MnSi2 [I4/mmm, No. 139], (001) slab, 14.6 Å film; LDA (VWN) (remark: doubtful: the run may have ended in a false, metastable or unconverged electronic or spin state); largest spin moment on one atom 0.000 μB
Ag2Cr3TaS8 [R-3m, No. 166]; r²SCAN+rVV10; largest spin moment on one atom 2.918 μB